Simulation summary

MnCoNbSi2 (I-4m2); hybrid DFT (HSE06) (remark: not the ground state); calculated bandgap 0.00 eV
Bi2ScS4Cl (C2/m); LAK; calculated bandgap 2.45 eV
In3ScO6 (R-3), [11-20], [0001] shear strain component = +3.6%; DFT (PBEsol); electron effective mass m* 0.25 m_e
AuScO2 (R-3m); SevenNet-l3i5 (machine-learned potential); E_f -2.22 eV atom⁻¹
YbPt (Pm-3m); DFT (r2SCAN); crystal density 15.02 g/cm^3
Li4UO5 (I4/m), +2.25% biaxial strain in (001), no Poisson relaxation; r²SCAN+rVV10+SOC; calculated bandgap 1.95 eV
C5H10N2Te2 (C2/c); r²SCAN+D3(BJ); V/N 10.8 Å³/atom
SiSn (I-4); PET-OMAD-S (machine-learned potential); Voigt–Reuss–Hill shear modulus 27.32 GPa; Young's modulus (Voigt–Reuss–Hill average) 70.88 GPa; c11 88.05 GPa; c12 40.22 GPa; c13 45.84 GPa; c33 84.71 GPa
Sc2TaNbO8 (Pnc2), +2.4% isotropic strain within the (001) plane; MACE-MPA-0 (machine-learned potential); strain energy Es 13.82 meV per atom; avg. in-plane stress (+ = tension) 7.583 GPa
BaCu2O3 (Cmmm); MACE-MPA-0 (machine-learned potential); B0 84 GPa
BaV3O8 (P21/m); hybrid DFT (HSE06); net magnetization 0.08 μB/atom
Co5Al4Si (P4/mmm); DFT (r2SCAN); V/N 11.1 Å³/atom